crystal  space group  case  method  result
PtB  P6_3/mmc  -  DFT (LDA)  inverse absorption coefficient α⁻¹ at 30.4 nm from time-dependent density functional theory 11.0 nm; inverse absorption coefficient α⁻¹ at 58.4 nm from time-dependent density functional theory 5.8 nm; R(30.4 nm) from TDDFT 3.27 %; R(58.4 nm) from TDDFT 24.2 %
cubic antiperovskite Mg3AsN  -  -  DFT-r2SCAN  clamped-ion permittivity ε_∞ computed with the r2SCAN functional 8.62
PtPbBi  P2_13  -  r2SCAN+rVV10  V/N 25.5 Å³ per atom
Li15Cu8Si8  R-3m  -  DFT-r2SCAN  enthalpy of formation -0.28 eV atom⁻¹
Li2NiRu3Si2  P-4m2  wavelength: 633, thickness: 10  DFT-r2SCAN  minimum plasma frequency over polarization directions 5.40 eV; spectral reflectance at 633 nm 66 %; plasmonic quality factor −ε_1/ε_2 at 633 nm 0.94; CIELAB L* 79; a* 5; b* (yellowness/blueness) 13
MgBeSi  P-6m2  -  DFT-r2SCAN  electrical resistivity due to phonon scattering at room temperature in the direction of highest conductivity, calculated with r²SCAN 8.23 μΩ cm; ratio of the largest to the smallest principal resistivity calculated with r2SCAN 2.04; Ziman resistivity ρ_e-ph at T = 77 K (r²SCAN) 1.40 μΩ cm; r2SCAN relative temperature coefficient of the electron-phonon resistivity, d(ln ρ)/dT, at room temperature 0.41 % per K; Drude relaxation time at room temperature (r2SCAN) 8.5 fs; plasma energy ħω_p (r2SCAN) 6.80 eV
Ca2Pt2Cd  Immm  -  DFT-PBEsol  electrical resistivity at 300 K 10.7 μΩ cm
Ca3Au4Ga7  Immm  -  DFT-r2SCAN  magnetic moment 0.00 μB/atom
Mg2PtO4  Imma  -  DFT-r2SCAN  calculated density 6.60 g/cm³; formation energy with respect to competing phases 11 meV atom⁻¹; cohesive energy (E_coh) 4.92 eV atom⁻¹
Li4SrBi2  P6_3/mmc  temperature: 600, bands: hse06, doping: 20  r2SCAN's bands fitted to HSE06's (with spin-orbit coupling)  E_g used (HSE06+SOC, < 0 for band overlap) 0.30 eV
Li2RhF  R-3m  -  DFT-r2SCAN  calculated density 5.35 g/cm³; formation energy with respect to competing phases 58 meV atom⁻¹; DOS(E_F) 0.23 per eV per atom
Tl3Te4Br  P4/mmm  -  r2SCAN+rVV10  computed VBM–CBM gap 0.00 eV
CaPtSi  Pnma  -  DFT-r2SCAN  V/N 18.6 Å³ per atom
HoO(IO3)  Pca2_1  -  r2SCAN+D4  calculated density 7.17 g/cm³; formation energy with respect to competing phases -29 meV atom⁻¹
Al4CO4  I-4  -  DFT-r2SCAN  calculated density 2.91 g/cm³; formation energy with respect to competing phases 73 meV atom⁻¹; cohesive energy (E_coh) 6.14 eV atom⁻¹
delafossite CuInO2  R-3m  -  DFT-r2SCAN  hole effective mass in the heaviest direction 11.24 m_e; energy separation between the highest and second-highest valence bands at the VBM k-point 0.73 eV; smallest direct gap between the first and second conduction bands near the band edge 3.65 eV; smallest separation ΔE_min to the next band for near-edge hole states 0.31 eV